Simulation summary

compound & system & method & remark & result \\
\hline
bare TiN(100) surface & reaction [C5H9O2]* + Mo(CO)6 → [C5H9O2]Mo(CO)5* + CO at a full inhibitor layer of pivalic acid (bound by tBuCOOH → C5H9O2* + ½ H2; 3.9 per nm²), 1.78 nm² cell & r2SCAN+rVV10 & not checked against measurements; from a constrained structure, not a true saddle; its electronic state is in doubt; the reference layer relaxed to a lower form & activation barrier relative to the adsorbed state 5.44 eV \\
a-HfO2 slab with 6.7 surface OH per nm² & reaction Hf(NMe2)4 → HfC8H24N4(H)* (in which the surface's O-H bond parts, with what it took from the surface in brackets; Hf(NMe2)4 = tetrakis(dimethylamido)hafnium) at a full inhibitor layer of imidazole (bound by imidazole + OH* → C3H3N2* + H2O; 3.3 per nm²), less one molecule per cell,, 1.19 nm² cell & r2SCAN+rVV10 & not checked against measurements; from a constrained structure, not a true saddle; one patch of a glass that a learned potential made & ETS − E(separated reactants) -1.57 eV \\
clean (110) surface of tungsten & reaction Mo(cht)(CO)3 → C10H7MoO3* + H* (by C-H scission; Mo(cht)(CO)3 = tricarbonyl(cycloheptatriene)molybdenum) at a full inhibitor layer of aniline (bound by aniline → C6H6N* + ½ H2; 2.7 per nm²), 1.48 nm² cell & optB88-vdW//r2SCAN+rVV10 & not checked against measurements; from a constrained structure, not a true saddle & ETS − E(separated reactants) 0.66 eV; activation barrier relative to the adsorbed state 1.53 eV; change in transition-state energy due to the inhibitor (inhibited − uninhibited, most favorable site on each) 5.37 eV \\
methylated amorphous SiO2 (a model of SiOCH), with 2.8 Si-CH3 and 1.4 OH per nm², carrying the product of O-H* + Mo(cht)(CO)3 → O-Mo(CO)3(cht·H)* & reaction Mo(CO)3(cht·H)* + H2 → MoH(CO)3(cht·H)* + H* (with that H on an atom that held the fragment), 1.45 nm² cell & r2SCAN+rVV10 & one patch of a glass that a learned potential made; the precursor's own reaction is doubtful; the slab may have a lower form & dTS(H–O) of the bond formed in the reaction 1.32 Å; dTS(Mo–H) of the bond formed in the reaction 1.90 Å; H-H distance at the transition state, for a bond that the reaction breaks 0.98 Å; lower limit of the transition-state imaginary frequency 927 cm⁻¹ \\
clean (100) surface of copper & tricarbonyl(trimethylenemethane)ruthenium adsorbed on a full inhibitor layer of butanethiol (bound by BuSH → C4H9S* + ½ H2; 5.9 per nm²), less one molecule per cell,, 1.01 nm² cell & transition-state theory on optB88-vdW//r2SCAN+rVV10 & not checked against measurements; the reference layer relaxed to a lower form; with estimated vibrations & log10 of the molecular desorption rate constant in s⁻¹ at 150 °C 12.4 \\
clean (111) surface of iridium & (cyclopentadienyl)tris(dimethylamido)hafnium adsorbed, 1.02 nm² cell, gas at 10 Pa & transition-state theory on r2SCAN+rVV10 & crowded by its periodic images; the adsorbed molecule has a nearly broken bond & log10 of the fractional coverage of physisorbed or chemisorbed intact molecules in equilibrium with the gas at 250 °C, not counting reactions 0.0 \\
a-Al2O3 slab with 7.2 surface OH per nm² & reaction O-H* + AlMe2(OiPr) → O-AlMe2* + iPrOH (AlMe2(OiPr) = isopropoxodimethylaluminium) at a full inhibitor layer of aniline (bound by aniline + OH* → C6H6N* + H2O; 4.5 per nm²), less one molecule per cell,, 1.11 nm² cell, gas at 10 Pa & transition-state theory on optB88-vdW//r2SCAN+rVV10 & not checked against measurements; from a constrained structure, not a true saddle; one patch of a glass that a learned potential made; the slab has a lower form; the top may be a constrained point on the way into the layer; with estimated vibrations & lg(k/s⁻¹) for the reaction starting from the adsorbed state, 250 °C 1.1 \\
Ru(0001), with a quarter layer of O in hcp hollows (2×2) & reaction [C6H6N]H* + Ru(EtCp)2 → [C6H6N]Ru(EtCp)* + EtCpH (Ru(EtCp)2 = bis(ethylcyclopentadienyl)ruthenium) at a full inhibitor layer of aniline (bound by aniline → C6H6N* + ½ H2; 4.0 per nm²), less one molecule per cell,, 1.76 nm² cell & r2SCAN+rVV10 & not checked against measurements & ETS − E(separated reactants) 1.67 eV; activation barrier relative to the adsorbed state 2.55 eV; ΔE, separated reactants → adsorbed products 0.98 eV; reaction energy from the separated reactants to the separated products 1.55 eV \\